Simulation summary

WSnS2Se2 (space group Cm), isolated sheet, 2 layers by r²SCAN+rVV10 => density of states within about 0.2 eV of the Fermi level 0.301 states/eV per atom
SrCa5Ni3Si9 (space group Amm2) by DFT (r2SCAN) => density 3.296 g/cm³, mean distance to the nearest neighbour 2.593 Å, lattice constant a 3.775 Å, lattice constant b 18.21 Å, lattice constant c 10.51 Å, mean distance from Ca to its 9 nearest neighbours 3.224 Å
NaZnAsO4 (space group I-4), (100) face, 12.8 Å film by HSEsol => calculated smallest direct gap 4.325 eV
Pb4Si4Ge5C3 (space group Imm2) by DFT (r2SCAN) => density 6.507 g/cm³, mean distance to the nearest neighbour 2.130 Å, lattice constant a 7.142 Å, lattice constant b 8.277 Å, lattice constant c 11.57 Å, mean distance from Ge to its 4 nearest neighbours 2.463 Å
HfSnSe4, sheet by DFT (r2SCAN) => work function 6.18 eV
MoTlOCl4 (space group C2), isolated sheet, 1 layer by HSE12s => largest spin moment on one atom 0.510 μB
Y5Ir4Ni (space group P4/mmm), (110) face, 9.4 Å film by DFT (r2SCAN) => work function 3.53 eV
Ni4Cu3Zn (space group I4/mmm) by DFT (PBEsol) => lowest optical phonon at the zone centre (negative if imaginary) 111.3 cm⁻¹
Be3Zn3SeTe5 (space group P3m1), I atom occupying a Te lattice site (I_Te) (site 5 of 5), 1 in 15 by DFT-LDA (remark: doubtful) => net spin moment of the cell 0.005 μB, largest spin moment on one atom 0.001 μB
InHBr (space group C2/m), (001) face, 4.5 Å film by DFT (PBEsol) => electron affinity 2.65 eV
Hf2Zr2N3 (space group P-1), C atom occupying a N lattice site (C_N) (next to 2 Hf and 4 Zr), 1 in 12 by r²SCAN+D3(BJ)-ATM => density of states within about 0.4 eV of the Fermi level 0.349 states/eV per atom
V2AuS4 (space group Imm2) by rSCAN => density of states within about 0.4 eV of the Fermi level 0.591 states/eV per atom